Simulation summary

compound & space group & system & method & remark & binding energy E_b of one inserted H atom [eV] & effective volume of one added hydrogen atom [Å³] & ΔM_tot of the cell on adding one H atom [μ_B] \\
\hline
Ga2Ni6Dy3 & Im-3m, no. 229 & H in an interstitial position (H_{i}) & r²SCAN & 4f moments left out & 1.12 & -2.4 & 0.00 \\
BiPt2Ca5 & I4/mcm, no. 140 & H in an interstitial position (H_{i}) & PBE & - & 0.74 & -7.4 & 0.00 \\
Ga3IrSc & Pm-3m, no. 221 & H in an interstitial position (H_{i}) & r²SCAN & - & -0.53 & 3.2 & 0.00 \\
PdSc3 & Pnma, no. 62 & H in an interstitial position (H_{i}) & r²SCAN & - & 0.81 & 7.1 & 1.89 \\
ScNi4Al8 & I4/mmm & interstitial H & r²SCAN & - & -0.39 & 2.1 & 0.00 \\
Ni3Ca & R-3m, no. 166 & H in an interstitial position (H_{i}) & r²SCAN & - & 0.43 & 3.4 & -0.28 \\
TiAl3-type TlPd3 & - & H in an interstitial position (H_{i}) & r²SCAN & - & -0.13 & 3.5 & 0.00 \\
La2Ni2In & Cmmm & interstitial H & r²SCAN & - & 0.49 & 2.7 & 0.00 \\
SnPd2Ca5 & I4/mcm, no. 140 & H in an interstitial position (H_{i}) & r²SCAN & - & 1.00 & -5.9 & 0.00 \\
Pd2Y3 & R-3, no. 148 & H in an interstitial position (H_{i}) & r²SCAN & - & 1.02 & -0.5 & 0.00 \\
InNi6Sb & P4/mmm, no. 123 & H in an interstitial position (H_{i}) & r²SCAN & - & 0.63 & 0.9 & -1.88 \\